Simulation summary

compound, case, functional, remark, "coverage-averaged adsorption energy at 0.6/nm², per adsorbate, negative when stable [eV]", "coverage-averaged adsorption energy at 1.2/nm², per adsorbate, negative when stable [eV]", "coverage-averaged adsorption energy at 1.8/nm², per adsorbate, negative when stable [eV]", "coverage-averaged adsorption energy at 2.4/nm², per adsorbate, negative when stable [eV]"
ethylbenzene-covered Ru(10-15), "1.69 nm² cell, PhEt: ethylbenzene", rev-vdW-DF2, not checked against measurements, -2.76, -2.55, -2.55, -2.47